Calculated properties

compound, symmetry, system, method, remark, result
amorphous InGaZnO4 (cooled at 3 K/ps), -, "O atom (bonded to 3 In and 1 Ga; to 2 In and 1 Ga without the defect; 3.31 Å from the defect) at an O vacancy holding one H (charge +1; as H on metal; the missing O was bonded to 1 In and 2 Ga; nearest metals Ga at 1.5 Å, Ga at 2.0 Å, In at 2.5 Å, In at 3.2 Å and Ga at 3.6 Å)", HSE06 on r2SCAN geometries, such values missed their lab check; a learned potential made the glass; includes a lasting rearrangement of the glass, quadrupole coupling C_Q of ¹⁷O -4.01 MHz
reaction Ru(dmbd)* + O* → Ru(CH3C(CH)C(CH2)CH3)* + OH* on Ru(10-11), -, "dmbd: 2,3-dimethylbutadiene", r2SCAN+rVV10//rev-vdW-DF2, this method puts whole depositions too far uphill, reaction energy (each species adsorbed separately) 0.16 eV
Tl₁₁Cd₂Rb₅, Amm2, "r2SCAN structure, axes a < c < b", DFT-PBEsol, -, ballistic conductance per area (across the (111) plane) 0.205 ×10¹⁵ S/m²
amorphous SiO₂ surface model (OH coverage = 4.1 nm⁻²), -, "band of the O-H stretch of weakly hydrogen-bonded OH bonded to Si (the lower in wavenumber of 2 such; one mode per cell) at the reacting site before the step O-H* + O-MoCl4* → (O)2MoCl3* + HCl (earlier: MoCl5 binds at O-H and loses Cl as HCl), 1.5 nm² cell", r2SCAN+rVV10, "one small patch, and a learned potential made the glass", mean length of the stretching bonds 0.972 Å; Cartesian force constant between the bond's two atoms (along the bond) 43.9 eV/Å²; hydrogen-bond length from H to Cl 2.23 Å